Crystal & Space group & Method & Remark & Result \\
\hline
Ag2BeSiS4 & I-4 & a search for surface states (r2SCAN+rVV10) & may differ on a face or cut of like energy; a learned potential puts a cut that couldn't be used 0.10 J/m² lower & calculated extension of empty surface states into the gap from the conduction band edge 0.06 eV; calculated extent of occupied surface states into the band gap 0.13 eV; calculated combined extension of occupied and unoccupied surface states into the gap 0.20 eV \\
In2GeTe & I-42d & a search for surface states (r2SCAN) & may differ on a face or cut of like energy & calculated extension of empty surface states into the gap from the conduction band edge 0.00 eV; calculated extent of occupied surface states into the band gap 0.00 eV; calculated combined extension of occupied and unoccupied surface states into the gap 0.00 eV \\
Pb6GeO8 & F-43m & a search for surface states (r2SCAN) & - & calculated extension of empty surface states into the gap from the conduction band edge 0.00 eV; calculated extent of occupied surface states into the band gap 0.14 eV; calculated combined extension of occupied and unoccupied surface states into the gap 0.14 eV \\
In3CuSb2Te2 & P-4m2 & a search for surface states (r2SCAN+rVV10) & a narrow gap among heavy atoms, without spin-orbit coupling & calculated extension of empty surface states into the gap from the conduction band edge 0.00 eV; calculated extent of occupied surface states into the band gap 0.00 eV; calculated combined extension of occupied and unoccupied surface states into the gap 0.00 eV \\
olivine cadmium orthogermanate & - & a search for surface states (r2SCAN) & may differ on a face or cut of like energy & calculated extension of empty surface states into the gap from the conduction band edge 0.00 eV; calculated extent of occupied surface states into the band gap 0.09 eV; calculated combined extension of occupied and unoccupied surface states into the gap 0.09 eV \\
AgTmTe2 & P-42_1m & a search for surface states (r2SCAN+rVV10) & 4f levels left out & calculated extension of empty surface states into the gap from the conduction band edge 0.02 eV; calculated extent of occupied surface states into the band gap 0.00 eV; calculated combined extension of occupied and unoccupied surface states into the gap 0.02 eV \\
SnCdTl2Te4 & I-42m & a search for surface states (r2SCAN) & may differ on a face or cut of like energy; a narrow gap among heavy atoms, without spin-orbit coupling & calculated extension of empty surface states into the gap from the conduction band edge 0.00 eV; calculated extent of occupied surface states into the band gap 0.00 eV; calculated combined extension of occupied and unoccupied surface states into the gap 0.00 eV \\
Be2CaN2 & I4/mcm & a search for surface states (r2SCAN) & - & calculated extension of empty surface states into the gap from the conduction band edge 1.80 eV; calculated extent of occupied surface states into the band gap 0.00 eV; calculated combined extension of occupied and unoccupied surface states into the gap 1.80 eV \\
HfPbS3 & Pnma & a search for surface states (r2SCAN+rVV10) & - & calculated extension of empty surface states into the gap from the conduction band edge 0.00 eV; calculated extent of occupied surface states into the band gap 0.00 eV; calculated combined extension of occupied and unoccupied surface states into the gap 0.00 eV \\
Cu2MgSiS4 & Pmn21 & a search for surface states (r2SCAN) & - & calculated extension of empty surface states into the gap from the conduction band edge 0.00 eV; calculated extent of occupied surface states into the band gap 0.00 eV; calculated combined extension of occupied and unoccupied surface states into the gap 0.00 eV \\
Lu2Te4O11 & C2/c & a search for surface states (r2SCAN) & - & calculated extension of empty surface states into the gap from the conduction band edge 0.65 eV; calculated extent of occupied surface states into the band gap 0.00 eV; calculated combined extension of occupied and unoccupied surface states into the gap 0.65 eV \\
GaMgAgSe3 & Cm & a search for surface states (r2SCAN) & - & calculated extension of empty surface states into the gap from the conduction band edge 0.00 eV; calculated extent of occupied surface states into the band gap 0.00 eV; calculated combined extension of occupied and unoccupied surface states into the gap 0.00 eV \\
rocksaline MoMgN2 & - & a search for surface states (r2SCAN) & may differ on a face or cut of like energy & calculated extension of empty surface states into the gap from the conduction band edge 1.05 eV; calculated extent of occupied surface states into the band gap 0.00 eV; calculated combined extension of occupied and unoccupied surface states into the gap 0.84 eV \\
MgGeAs2 & I-42d & a search for surface states (r2SCAN+rVV10) & may differ on a face or cut of like energy & calculated extension of empty surface states into the gap from the conduction band edge 0.40 eV; calculated extent of occupied surface states into the band gap 0.00 eV; calculated combined extension of occupied and unoccupied surface states into the gap 0.40 eV \\
rock-salt calcium polonide & - & a search for surface states (r2SCAN+rVV10) & - & calculated extension of empty surface states into the gap from the conduction band edge 0.00 eV; calculated extent of occupied surface states into the band gap 0.00 eV; calculated combined extension of occupied and unoccupied surface states into the gap 0.00 eV \\
CdP2 & Pna21 & a search for surface states (r2SCAN) & - & calculated extension of empty surface states into the gap from the conduction band edge 0.00 eV; calculated extent of occupied surface states into the band gap 0.00 eV; calculated combined extension of occupied and unoccupied surface states into the gap 0.00 eV \\
bismuth orthoborate & P2_1/c & a search for surface states (r2SCAN) & - & calculated extension of empty surface states into the gap from the conduction band edge 0.00 eV; calculated extent of occupied surface states into the band gap 0.00 eV; calculated combined extension of occupied and unoccupied surface states into the gap 0.00 eV \\
Ga3O7P & R3m & a search for surface states (r2SCAN) & a learned potential puts a cut that couldn't be used 0.56 J/m² lower & calculated extension of empty surface states into the gap from the conduction band edge 0.47 eV; calculated extent of occupied surface states into the band gap 1.06 eV \\
strontium metaborate & Pbcn & a search for surface states (r2SCAN) & - & calculated extension of empty surface states into the gap from the conduction band edge 0.09 eV; calculated extent of occupied surface states into the band gap 0.23 eV; calculated combined extension of occupied and unoccupied surface states into the gap 0.32 eV \\
Zn4Te3S & Pmm2 & a search for surface states (r2SCAN+rVV10) & may differ on a face or cut of like energy & calculated extension of empty surface states into the gap from the conduction band edge 0.00 eV; calculated extent of occupied surface states into the band gap 0.00 eV; calculated combined extension of occupied and unoccupied surface states into the gap 0.00 eV \\
BaBe2N2 & I4/mcm & a search for surface states (r2SCAN+rVV10) & - & calculated extension of empty surface states into the gap from the conduction band edge 0.97 eV; calculated extent of occupied surface states into the band gap 0.00 eV; calculated combined extension of occupied and unoccupied surface states into the gap 0.98 eV \\
Ti2Sc2O7 & C2/m & a search for surface states (r2SCAN) & may differ on a face or cut of like energy & calculated extension of empty surface states into the gap from the conduction band edge 0.02 eV; calculated extent of occupied surface states into the band gap 0.18 eV; calculated combined extension of occupied and unoccupied surface states into the gap 0.20 eV \\
brownmillerite-type In2Sr2O5 & - & a search for surface states (r2SCAN) & may differ on a face or cut of like energy & calculated extension of empty surface states into the gap from the conduction band edge 0.02 eV; calculated extent of occupied surface states into the band gap 0.00 eV; calculated combined extension of occupied and unoccupied surface states into the gap 0.02 eV \\
Cu2InBS4 & I-4 & a search for surface states (r2SCAN) & - & calculated extension of empty surface states into the gap from the conduction band edge 0.00 eV; calculated extent of occupied surface states into the band gap 0.00 eV; calculated combined extension of occupied and unoccupied surface states into the gap 0.00 eV \\
wurtz-kesterite ZnAg2SiS4 & - & a search for surface states (r2SCAN) & - & calculated extension of empty surface states into the gap from the conduction band edge 0.00 eV; calculated extent of occupied surface states into the band gap 0.07 eV; calculated combined extension of occupied and unoccupied surface states into the gap 0.07 eV \\
CdAl4Sb4S & R3m & a search for surface states (r2SCAN+rVV10) & may differ on a face or cut of like energy & calculated extension of empty surface states into the gap from the conduction band edge 0.00 eV; calculated extent of occupied surface states into the band gap 0.00 eV; calculated combined extension of occupied and unoccupied surface states into the gap 0.00 eV \\
thortveitite-type indium disilicate & - & a search for surface states (r2SCAN) & - & calculated extension of empty surface states into the gap from the conduction band edge 0.35 eV; calculated extent of occupied surface states into the band gap 0.28 eV; calculated combined extension of occupied and unoccupied surface states into the gap 0.63 eV \\
calcite-type InBO3 & R-3c & a search for surface states (r2SCAN) & - & calculated extension of empty surface states into the gap from the conduction band edge 0.16 eV; calculated extent of occupied surface states into the band gap 0.56 eV; calculated combined extension of occupied and unoccupied surface states into the gap 0.72 eV \\
SrYSi4N7 & P63mc & a search for surface states (r2SCAN) & - & calculated extension of empty surface states into the gap from the conduction band edge 0.29 eV; calculated extent of occupied surface states into the band gap 0.29 eV; calculated combined extension of occupied and unoccupied surface states into the gap 0.58 eV \\
InAsO3 & R3m & a search for surface states (r2SCAN) & may differ on a face or cut of like energy; a learned potential puts a cut that couldn't be used 0.08 J/m² lower & calculated extension of empty surface states into the gap from the conduction band edge 0.00 eV; calculated extent of occupied surface states into the band gap 0.30 eV; calculated combined extension of occupied and unoccupied surface states into the gap 0.30 eV \\
GeTe2 & I-42d & a search for surface states (r2SCAN+rVV10) & a narrow gap among heavy atoms, without spin-orbit coupling & calculated extension of empty surface states into the gap from the conduction band edge 0.00 eV; calculated extent of occupied surface states into the band gap 0.00 eV; calculated combined extension of occupied and unoccupied surface states into the gap 0.00 eV \\
CuAl3P2Se2 & P-4m2 & a search for surface states (r2SCAN) & - & calculated extension of empty surface states into the gap from the conduction band edge 0.00 eV; calculated extent of occupied surface states into the band gap 0.00 eV; calculated combined extension of occupied and unoccupied surface states into the gap 0.00 eV \\